Simulation summary

Task: estimate the TPSS result for a neutral oxygen monovacancy (site 1 of 6) in InGa3O6 (Cm, monoclinic) (30-atom cell, from the pure elements) (remark: doubtful: it includes the strain energy of another functional's geometry).
Answer: E_form 4.12 eV

Task: estimate the RPBE result for a neutral monovacancy (site 1 of 4) in Si (P-1, triclinic) (32-atom cell, from the pure elements) (remark: doubtful: it includes the strain energy of another functional's geometry).
Answer: E_form 2.54 eV

Q: What does SevenNet-l3i5 (machine-learned potential) give for a neutral silicon-on-germanium antisite (4-fold site) in SnGe4SiN8 (C2/m, monoclinic) (28-atom cell, from the pure elements)?
A: The E_form is -1.54 eV.

Q: What does MACE-MPA-0 (machine-learned potential) give for a neutral titanium-on-niobium antisite in TiNbCo4 (F-43m, cubic) (24-atom cell, from the pure elements)?
A: The E_form is -0.43 eV.